Compound  Symmetry  System  Method  Remark  Result
adatom of aluminum on the Al-terminated (11-1) facet of the C2/m phase of CuAl  -  most stable displacive 1×1 reconstruction found, indexed in the β = 125° cell  PBEsol + transition-state theory with r²SCAN vibrations  the same calculation in r2SCAN missed its lab check on pure metals' adatoms; another, rearranged cut of this plane is lower; this form of the face wouldn't be stable in equilibrium  base-10 logarithm of the defect diffusion coefficient (cm²/s) parallel to [1-10] at 300 °C -8.1
non-crystalline In–Ga–Zn oxide with [In]:[Ga]:[Zn] = 2:1:1  -  O atom (neighbours Ga at 1.84 Å (which has 4 O), Zn at 1.92 Å (4 O), In at 2.17 Å (6 O), In at 2.59 Å (5 O); 2.63 Å from the defect) at an O vacancy (charge 0; the missing O was bonded to 2 In and 1 Ga; nearest metals In at 1.6 Å, In at 1.8 Å, In at 2.7 Å, Ga at 2.8 Å and Ga at 3.4 Å), 1 eV smearing, energy calibration from the experimental ZnO peak position  r²SCAN with a full core hole  not checked against measurements; a learned potential made the glass  X-ray absorption cross-section σ at O K-edge peak 1 of 3 0.99 Mb; absolute height of the 2nd of 3 peaks in the oxygen K-edge absorption spectrum 1.05 Mb; O K-edge XANES peak cross-section (peak 3 of 3) 0.50 Mb
reaction Ni(CO)4* → Ni(CO)3* + CO* on Al/Ni-terminated NiAl(110) precovered with 4.3 C2H5 per nm²  -  supercell area of 0.94 nm²  optB88-vdW//rev-vdW-DF2  the same calculation in rev-vdW-DF2 missed its lab check on clean surfaces' barriers; the layer rearranges into a higher form than its reference, and a lower one may exist  forward barrier Ea,fwd, referenced to the adsorbed reactant 0.93 eV; transition-state energy relative to the gas-phase reactant 0.62 eV
CHF₃ on fluorinated monoclinic ZrO₂(-111) with 18.0 F/nm²  -  adsorbed as the whole molecule, 0.75 per square nanometre  r²SCAN+rVV10  the surface is metastable, as it has a lower form  Bader charge on the adsorbate (net, positive for electron loss) 0.01 e; vacuum level shift ΔE_vac due to adsorption -0.25 eV
non-crystalline In–Ga–Zn oxide with [In]:[Ga]:[Zn] = 1:4:1  -  nearest metal to an H on metal at interstitial H (charge -1)  r²SCAN ΔSCF  not checked against measurements; a learned potential made the glass; some sites include a lasting rearrangement of the glass; most sites probably have a lower form  1σ of the Ga 2p CLS (N = 6 sites with Ga as that atom) 0.18 eV
rutile tin dioxide  P4₂/mnm, #136  P substitutional on Sn (PSn), chemical potentials referenced to the elemental phases  r²SCAN with HSE06 band edges  not checked against measurements  E_form (EF at midgap) 0.27 eV; q minimizing the formation energy E_f(q) at EF = Eg/2 above the VBM 1 e
dissociation of aqueous [ZrCl₂(OH)₂(H₂O)₂] into H⁺ and [ZrCl₂(OH)₃(H₂O)]⁻  -  -  r²SCAN-D4/SMD//B3LYP-D4 with 12 explicit outer waters  the same calculation in ωB97M-V/SMD missed its lab check; the method's mean absolute error on like measurements is 2.6 log units  pK_a at 25 °C 1.2
SiGe (F-43m) with In on 3.12% of the Ge sites (7.3×10²⁰ cm⁻³)  -  ordered alloy, periodic array of neutral dopants, at the undoped r2SCAN lattice  r2SCAN  not checked against measurements  average linear lattice strain if the cell were allowed to relax 0.262 %; (Δa/a)/N_dopant 3.58 Å^3; theoretical change in Eg due only to the lattice strain from the dopants 0.012 eV
the gas-phase addition MoO2Cl2 + HI → MoO(OH)Cl2I  -  -  transition-state theory with Eckart tunneling on ωB97M-V//ωB97X-D3(BJ)  not checked against measurements; may be far slower at low pressure  base-10 logarithm of the high-pressure-limit probability of reaction per collision at 100 °C -13.7; base-10 logarithm of the high-pressure-limit probability of reaction per collision at 200 °C -11.8; base-10 logarithm of the high-pressure-limit probability of reaction per collision at 300 °C -10.4; base-10 logarithm of the high-pressure-limit probability of reaction per collision at 400 °C -9.5
gas-phase negative ion formation via e⁻ + GaH₃(C₂H₄) → GaH₂(C₂H₄)⁻ + H  -  -  CCSD(T)//ωB97X-D3(BJ)  not checked against measurements  thermodynamic energy threshold E_thr at 0 K 1.67 eV
P at the coincidence heterointerface of Ir(111) on Si-terminated 3C-SiC(111)  -  one solute atom per 0.77 nm², with SiC strained 1.9% and 1.9% to fit a 4:3 surface-cell match at 30° rotation  r2SCAN  not checked against measurements; an idealized interface, with no sites tried inside the SiC; the conductor would break within itself first; includes a transfer of charge that parted faces wouldn't have  ΔE_seg^s, bulk Ir substitutional site → SiC fracture surface (negative if segregation is favored) -3.19 eV
CCC* → C2* + C* on Si-terminated NbSi₂(10-12)  -  -  harmonic transition-state theory on r²SCAN+rVV10//rev-vdW-DF2  the same calculation in rev-vdW-DF2 missed its lab check on barriers; the saddle has no imaginary mode on a rigid slab; the barrier may be too low, as DFT didn't follow the whole path  log10 of the site-normalized backward rate constant in s⁻¹ at unit coverages, 300 °C 1.5